First-principles data

Within DFT-PBEsol, Sn3Si3C2Ge4 [Pmm2, #25] (under biaxial strain of -2% in the (100) plane) is found to have an average volume per atom of 20 A^3/atom.
Within PBE+D3(BJ), PbSnO2 [P4/nmm] (+0.8% biaxial strain in the (001) plane) is found to have a lattice parameter along the a axis of 3.963 Å, a lattice parameter c of 9.750 Å, a density of 7.762 g/cm³, a mean nearest-neighbour (NN) spacing of 2.301 Å, a minimum first-shell distance around Pb of 2.325 Å and a distance from Pb to its farthest first-shell neighbor of 2.325 Å.
CdMg6Se2Te5 [R3m, #160] was studied in DFT-PBE, where its ΔHf equals -0.9 eV/atom.
Within LAK, TiTa2Nb3N6 [P3m1, #156] (under biaxial strain of +1.6% in the (0001) plane) is found to have a density of electronic states g(E) within roughly 0.4 eV on either side of the Fermi level of 0.284 states/eV per atom.